Calculated properties

orthorhombic RhAsS [Pca21], T/K = 600 by r2SCAN → median mean free path (MFP) of heat-conducting phonons 60 nm, median vg of heat-carrying phonons 3.4 km s⁻¹, median relaxation time of heat-carrying phonons 16 ps
orthorhombic Ba2OI2 [Ibam], T/K = 600 by r2SCAN+rVV10 → median mean free path (MFP) of heat-conducting phonons 3.9 nm, median vg of heat-carrying phonons 1.5 km s⁻¹, median relaxation time of heat-carrying phonons 2.4 ps
rhombohedral CrP2S6 [R3], T/K = 300 by r2SCAN+rVV10 → median mean free path (MFP) of heat-conducting phonons 55 nm, median vg of heat-carrying phonons 2.9 km s⁻¹, median relaxation time of heat-carrying phonons 16 ps
h-BN [P63/mmc], T/K = 600 by r2SCAN+rVV10 → median mean free path (MFP) of heat-conducting phonons 33 nm, median vg of heat-carrying phonons 11 km s⁻¹, median relaxation time of heat-carrying phonons 2.8 ps